Computed values

β-Al<sub>0.25</sub>In<sub>0.25</sub>Ga<sub>1.5</sub>O<sub>3</sub>/β-Al<sub>0.5</sub>In<sub>0.5</sub>GaO<sub>3</sub> heterojunction, coherently strained to (−201)-oriented β-In<sub>0.5</sub>Ga<sub>1.5</sub>O<sub>3</sub> | a dielectric-dependent hybrid + spin-orbit coupling | electron barrier from β-Al<sub>0.25</sub>In<sub>0.25</sub>Ga<sub>1.5</sub>O<sub>3</sub> into β-Al<sub>0.5</sub>In<sub>0.5</sub>GaO<sub>3</sub>: 0.173 eV | calculated energy gap of β-Al<sub>0.25</sub>In<sub>0.25</sub>Ga<sub>1.5</sub>O<sub>3</sub>: 4.64 eV | calculated energy gap of β-Al<sub>0.5</sub>In<sub>0.5</sub>GaO<sub>3</sub>: 4.59 eV